We ran ωB97X-D3(BJ) on the transition state of the gas-phase protolysis HfI4 + (CH3)2NNH2 → Hf(CH3N(CH3)NH)I3 + HI (singlet path, step 2 of 2) and found that its H-I distance (bond that the reaction forms) is 1.78 Å and its H-I Mayer bond order (bond that the reaction forms) is 0.76.
We ran ωB97X-D3(BJ) on the SiH2I2 + CH3SH → SiH2ISCH3 + HI protolysis transition state in the gas phase (singlet path) and found that its H-I distance (forming bond) is 2.18 Å and its H-I Mayer bond order (forming bond) is 0.27.